First-principles data

Q: What does r2SCAN+rVV10 give for a free-standing (010) film of 6 cation layers cut from polar orthorhombic (Pca21) ZrO2 (polar axis c, with 1 × (O replaced by 2 F) on each face per 27 Å² cell) (remark: not checked against measurements; the k-mesh can miss a band edge)?
A: The ionization energy averaged over both surfaces is 8.90 eV, the electron affinity averaged over both surfaces is 4.44 eV and the calculated electronic band gap (counting any surface states) is 4.5 eV.

Task: estimate the r2SCAN+rVV10 result for an isolated slab of 6 cation layers cut parallel to the (001) plane of β-Ga2O3 (space group C2/m) (indexed on a 12.2 × 3.0 × 5.8 Å cell, 2×1 cell, with 1 × (O replaced by 2 F) on each face per 37 Å² cell) (remark: not checked against measurements; the k-mesh can miss a band edge).
Answer: ionization energy averaged over both surfaces 7.49 eV, electron affinity averaged over both surfaces 5.53 eV and calculated electronic band gap (counting any surface states) 2.0 eV

Q: What does HSE06 on r2SCAN+rVV10 geometries give for a free-standing (110) film of 3 cation layers cut from zinc blende (F-43m) ZnO (indexed with a = 4.5 Å, b = 4.5 Å, c = 4.5 Å, no adsorbates) (remark: this method missed its lab check; the k-mesh can miss a band edge)?
A: The ionisation energy from the bulk band edge (mean of both faces) is 6.71 eV.

Task: estimate the HSE06 on r2SCAN+rVV10 geometries result for an isolated GaN(0001) slab of 3 cation planes built from the P6_3mc wurtzite phase (3 each of F⁻ and H⁺ adsorbed on the positive and negative surfaces, respectively, per 2×2 cell of 35 Å²) (remark: not checked against measurements; sensitive to the arrangement of H; the k-mesh can miss a band edge).
Answer: ionization potential E_vac − E_VBM at the positively polarized surface 8.11 eV, IE of the P⁻ face 4.90 eV, χ (P⁺ surface) 4.80 eV, P− surface electron affinity 1.59 eV and calculated electronic band gap (counting any surface states) 3.3 eV